Calculated properties

According to HSE06 hybrid DFT, HgIn2SiTe4 [I-42m] has a net magnetization of 0.00 μ_B/atom.

At the HSE06 hybrid DFT level, lutetium chloride (LuCl3) [P63/mmc] shows a calculated band gap E_g of 5.88 eV.

At the r2SCAN+U level, Li4CrBr6F [F-43m] shows a K_0 of 25 GPa.

At the HSE06 hybrid DFT level, Ba3Lu2Hf3O12 [R3] shows a calculated band gap E_g of 5.82 eV.

At the r2SCAN meta-GGA level, NaLaS4 [P4/nbm] shows a calculated band gap E_g of 1.62 eV.

At the r2SCAN+rVV10 level, TlF3 [Pnma] shows a net magnetization of 0.00 μ_B/atom.

According to r2SCAN+rVV10, 2H-barium nickelate [P63/mmc] has a net magnetization of 0.00 μ_B/atom.

At the r2SCAN meta-GGA level, Chevrel-phase lead molybdenum sulfide (remark: the magnetic order is undecided) shows a net magnetization of 0.11 μ_B/atom.

At the DFT (PBE) level, CuVO3 [C2/c] shows a net magnetization of 0.00 μ_B/atom.

At the the Wannier-Mott model (on r2SCAN's masses and permittivity) level, LuGaN2 [P3m1] shows a calculated electron–hole binding energy counted in the optical gap E_opt of 0.04 eV.

At the r2SCAN+rVV10 level, Cs2BaSnTe4 [I-4] shows a density ρ of 4.29 g cm⁻³ and a cohesive energy E_c of 3.20 eV/atom.

According to harmonic phonons (r2SCAN+U+rVV10, with PBEsol+U's Born charges), KMnO2 [Pmma] has a minimum Γ-point optical phonon frequency using r2SCAN with a Hubbard U correction (imaginary modes negative) of -63 1/cm, a r2SCAN+U maximum zone-center phonon frequency without the nonanalytic correction of 620 1/cm, a min ω_ph(q) over cell-doubling q (r2SCAN+U, < 0 if imaginary) of -49 1/cm, a largest imaginary phonon frequency (r2SCAN+U, reported as negative, 0 if none) of -63 1/cm and a phonon ω_max (r2SCAN+U) of 677 1/cm.